At the one-shot HSE06 on r²SCAN+rVV10 orbitals and geometries level, a slab model of the orthorhombic Pca21 Hf0.5Zr0.5O2 (001) surface (free-standing, 6 cation layers) (polar axis along [001], Hf and Zr ordered in alternate layers, 1×2 supercell, F⁻ adsorbates (positive face) paired with substitutional F_O (negative face), 3 of each per 53 Å²) (remark: not checked against measurements) shows a total energy of the corresponding bulk phase relative to the bulk m-phase (P21/c) of 66.7 meV per cation. According to PBEsol, random substitution of silicon by hafnium in hafnium disilicide (HfSi2) in Cmcm (defect-to-lattice-site ratio 5.9:100, corresponding to 9% of the silicon positions) (remark: many defects may have changed form on relaxing; a cell changed shape, which a film might not allow) has a smallest nearest-neighbour separation between hafnium atoms of 2.71 Å, a minimum interatomic distance r_min for Hf-Si pairs of 2.50 Å and a smallest nearest-neighbour separation between silicon atoms of 2.32 Å. According to r²SCAN+rVV10, the reaction O-H* + hexyne → O-(hexyne·H)* (hexyne = 3-hexyne) on TiN(111) with θ(O) = 1 at the next N sites and θ(H) = 1/3 on top of the O (surface cell area 0.93 nm²) (remark: its electronic state is in doubt) has a lower bound on the saddle-point imaginary frequency of 164 cm⁻¹ and a zero-point energy correction to the transition-state energy relative to the separated reactants of -0.10 eV. According to DD-r²SCAN, the V_O–V_Ga pair in IGZO (InGaZnO4) in P2/m (ordered-cation model, O site with local environment Ga×2, Zn×2, mean 1.99 Å, N↑ − N↓ equivalent to 2 μB at q = +1 and 1 μB at q = 0) (remark: one charge is never the lowest (negative U)) has a (+/0) CTL above the VBM of 1.53 eV and a (+/0) CTL below the CBM of 2.56 eV. At the harmonic transition-state theory on optB88-vdW//rev-vdW-DF2 level, the formation of F* and H* from HF* on the Ru/Si-terminated (110) slab of RuSi in its CsCl-type phase (remark: the same calculation in rev-vdW-DF2 missed its lab check on barriers) shows a log10 k_fwd (s⁻¹) at 200 °C of 6.5, a log10 k_fwd (s⁻¹) at 300 °C of 7.3, a log10 k_fwd (s⁻¹) at 400 °C of 7.8, a log10 of the reverse rate constant in s⁻¹ at 300 °C, per site at unit coverages of -0.3 and a log10 of the reactive sticking coefficient at 300 °C of -4.5. According to r²SCAN+rVV10, Si(100)-(2×1) with one H on each dimer atom and adsorbed XeF2 (non-dissociative adsorption, θ = 0.85 nm⁻²) (remark: not checked against measurements; at best metastable, as a reacted form is lower in r2SCAN+rVV10) has an adsorption energy (negative if bound) of -0.24 eV. At the HSE06 level, an adatom of Ti on free-standing monolayer h-BN (remark: the electrons may not be bound; such values missed their lab check) shows a (0/−) CTL above the VBM of 5.90 eV and an ε(0/-1) vs. vacuum of -0.67 eV. At the r²SCAN+rVV10//rev-vdW-DF2 level, *RuCl2(CO)3 + *Al → *RuCl(CO)3 + *AlCl on Ru(0001) (remark: the same calculation in rev-vdW-DF2 missed its lab check) shows an ETS − EIS, with the reactants adsorbed separately as the initial state of 0.33 eV.